At the r2SCAN, under hydrostatic pressure level, TbPO4 (I41/amd) shows a bulk elastic modulus of 150 GPa.